DFT results

According to rev-vdW-DF2//r2SCAN+rVV10, the etch step (*Si)GeI3 + H(g) → *Si• + GeHI3(g) (H• breaking the last Ge-Si back bond, from the Ge side) on (111) surface of silicon with one H atop every top-layer Si atom (cell area 1.15 nm²) (remark: r2SCAN+rVV10 missed its lab check on barriers; semilocal DFT tends to lower or remove radicals' barriers) has an activation barrier (from the adsorbed state) of 0.11 eV and a transition-state energy (relative to the separated reactants) of 0.02 eV.